| Compound | Method | Zn-L bond length in the reactant (L = leaving ligand, bound through Cl) [Å] | Total WMBO to the leaving ligand | Relaxed force constant of the breaking bond [N/m] | net charge on the dissociating ligand in the undissociated reactant from Bader analysis [e] | ΔE_elec for dissociation into unrelaxed fragments [kJ/mol] |
|---|---|---|---|---|---|---|
| gas-phase reaction ZnClBr → ZnBr + Cl | PBE0-D3(BJ) | 2.071 | 0.50 | 268 | -0.56 | 428 |